crystal  symmetry  system  expt.  theory  remark  result
Zn2SSe  P-4m2  -  -  HSE06@PBE  -  calculated widest gap in the density of states around EF 2.522 eV; calculated HOMO-LUMO gap 2.522 eV
Mg2SiGeO6  Cm  neutral O vacancy (site 6 of 6), 30-atom cell  -  HSE06@PBE  -  calculated widest gap in the density of states around EF 3.314 eV; calculated HOMO-LUMO gap 3.314 eV
ZnSiN2  R3m  N-site C (CN) (next to 1 Si), doped with 12.5% carbon, biaxially strained by -1.2% in the ordered crystal's own (0001) plane  -  r2SCANh  doubtful: the moment doesn't fit the electron count, so bands are partly filled on this k-mesh  calculated widest gap in the density of states around EF 0.287 eV; calculated HOMO-LUMO gap 0.000 eV; net spin magnetization integrated over the cell 0.778 μ_B; largest on-site spin moment 0.245 μ_B
Hf3GeO8  P-43m  -  -  r2SCAN+rVV10  -  calculated widest gap in the density of states around EF 4.797 eV; calculated HOMO-LUMO gap 4.797 eV
WSSe  -  neutral S-site vacancy (VS) in a sheet, 36-site supercell  -  HSE06  -  calculated widest gap in the density of states around EF 1.888 eV; calculated HOMO-LUMO gap 1.888 eV
H2MnO2  C2/m  Co substituting for Mn, 1 in 6  -  HSE06  doubtful  calculated widest gap in the density of states around EF 3.051 eV
GeSi5N8  Pm  -  -  HSE03  -  calculated widest gap in the density of states around EF 5.367 eV; calculated HOMO-LUMO gap 5.367 eV
MgZnTe2  P3m1  neutral antisite Te on the Zn sublattice (TeZn), 36-site supercell  -  HSE06@PBE  -  calculated widest gap in the density of states around EF 1.435 eV; calculated HOMO-LUMO gap 1.435 eV
Rb2CaSnCl6  R3  Tl substituting for Rb (site 1 of 2), 1 in 6  -  PBE  -  calculated widest gap in the density of states around EF 3.488 eV; calculated HOMO-LUMO gap 3.488 eV
Cd4Hg2S5Te  P1  -  -  HSE06  -  calculated widest gap in the density of states around EF 0.713 eV; calculated HOMO-LUMO gap 0.713 eV
HfSiC2  Cmc2_1  neutral O at an interstitial site (O_i), (10-10) biaxial strain ε = +1.5% (indexed on the ordered crystal's axes), 32 atoms per cell  -  HSE06+D3(BJ)-ATM  -  calculated widest gap in the density of states around EF 1.636 eV; calculated HOMO-LUMO gap 1.636 eV
BaSrS2O6  Pm  S-site Bi (BiS) (site 2 of 2), 12.5% Bi substitution  -  PBE+D3(BJ)  -  calculated widest gap in the density of states around EF 3.803 eV; calculated HOMO-LUMO gap 0.153 eV
fluorite CaF2  -  -  band gap = 12.0 eV (298 K)  HSE06@PBE  -  calculated widest gap in the density of states around EF 9.233 eV; calculated HOMO-LUMO gap 9.233 eV
SnGeO2  P4/nmm  -  -  HSE06@PBE  -  calculated widest gap in the density of states around EF 1.540 eV; calculated HOMO-LUMO gap 1.540 eV
Cd2Zn4S5Se  P3m1  -  -  WC  -  calculated widest gap in the density of states around EF 0.675 eV; calculated HOMO-LUMO gap 0.675 eV
Hf2GeSiO8  I-4  -  -  AM05  -  calculated widest gap in the density of states around EF 4.243 eV; calculated HOMO-LUMO gap 4.243 eV